DFT results

According to r2SCAN, SrAg₄Al₆ (P-6m2, hexagonal) has a worst-axis ρ0λ of 29.6 ×10⁻¹⁶ Ω m².
According to r2SCAN, La₂Mn₂C₂N (C2/m, monoclinic) has a worst-axis ρ0λ of 55.5 ×10⁻¹⁶ Ω m².
At the r2SCAN level, Zr₂Pd₂Al (P4/mbm, tetragonal) shows a worst-axis ρ0λ of 26.0 ×10⁻¹⁶ Ω m².
At the r2SCAN level, YRhPd₄ (Cmmm, orthorhombic) shows a worst-axis ρ0λ of 15.1 ×10⁻¹⁶ Ω m².